According to ωB97M-V//ωB97X-D3(BJ), the gas-phase dissociation CuCl(C2H4)⁻ → Cu(C2H4)⁻ (as loosely held pieces) + Cl (remark: not checked against measurements) has a dissociation energy at 0 K of 4.66 eV.